Ti3O3N2 in Cmcm, self-localized electron | DFT (r2SCAN) (remark: no self-trapped carrier was found) | polaron self-trapping energy: 0.00 eV